SnHgCu2Te4 [I-42m] was studied in DFT (PBEsol), where its calculated gap between filled and empty levels equals 0.000 eV and its calculated widest gap near the Fermi level equals 0.283 eV.
Within PBEsol+D3(BJ), AlGa2In3As6 [P2] is found to have a calculated gap between filled and empty levels of 0.087 eV.
A neutral P-site vacancy (VP) (4-fold site) in InCa3Na3P4 [P6_3mc] (44 atoms per supercell) was studied in PBEsol0, where its calculated gap between filled and empty levels equals 0.000 eV.
Within DFT (PBEsol), F incorporated on the O sublattice (FO) (next to 1 Zn) in ZnCoSr2O2Se2 [Cm] (1 out of 8) is found to have a calculated gap between filled and empty levels of 0.000 eV.
Within DFT (PBEsol), a neutral Ga-site vacancy (VGa) (site 6 of 6) in Ga6As5Sb [Pm] (48 atoms per supercell) is found to have a calculated gap between filled and empty levels of 0.000 eV.
Within MVS, a neutral Pb vacancy in Pb2CdS3 [P-3m1] (24-atom cell) (remark: doubtful: the k-points may have missed a band edge, or a crossing of bands) is found to have a calculated gap between filled and empty levels of 0.206 eV.
Within DFT (LDA), Si substituting for P in ZnSnPSb [Cc] (25% Si) is found to have a calculated gap between filled and empty levels of 0.000 eV.
Within HSE06+D3(BJ), I incorporated on the S sublattice (IS) (site 6 of 7) in ordered WS1.75Te0.25 [Pm] (1 out of 28) is found to have a calculated gap between filled and empty levels of 0.000 eV.
Within rVV10, Bi2Sb4S2Te7 [P3m1] is found to have a calculated gap between filled and empty levels of 0.112 eV.
Al incorporated on the Zn sublattice (AlZn) (site 6 of 6) in ordered Hg0.25Zn0.75S0.75Se0.25 [P3m1] (1 out of 18) was studied in hybrid DFT (HSE06), where its calculated gap between filled and empty levels equals 0.000 eV.
As incorporated on the Te sublattice (AsTe) in ordered Mg0.25Cd0.5Hg0.25Te [I-4] (1 out of 16) was studied in hybrid DFT (HSE06), where its calculated gap between filled and empty levels equals 0.000 eV.
Within DD-RSH-CAM, Sr incorporated on the Na sublattice (SrNa) in WLaMgNaO6 [C2/m] (1 out of 4) is found to have a calculated gap between filled and empty levels of 0.000 eV, a net spin moment of the cell of 1 μB and a largest spin moment on one atom of 0.229 μB.
Within hybrid DFT (HSE06), As incorporated on the O sublattice (AsO) (site 3 of 3) in RuLaBa2O6 [P-1] (1 out of 18) (remark: not the ground state) is found to have a calculated gap between filled and empty levels of 0.615 eV, a net spin moment of the cell of 8 μB and a largest spin moment on one atom of 1.830 μB.
A neutral P-site vacancy (VP) (site 3 of 5) in AlB5P5As [Pm] (24 atoms per supercell) was studied in TASK, where its calculated gap between filled and empty levels equals 0.000 eV.
V2SrO5 [P2_1/m] was studied in hybrid DFT (HSE06), where its calculated gap between filled and empty levels equals 3.308 eV and its largest spin moment on one atom equals 0.783 μB.
Within hybrid DFT (HSE06), a neutral O-site vacancy (VO) (site 1 of 6) in Ti2HfO6 [P1] (36 atoms per supercell) (remark: doubtful: two programs disagree under PBEsol) is found to have a calculated gap between filled and empty levels of 1.808 eV and a net spin moment of the cell of 2 μB.